Simulation summary

[HSE06] Sb3O4Br (P4/mmm): calculated min. direct gap = 2.311 eV, optical transition energy (median) = 6.622 eV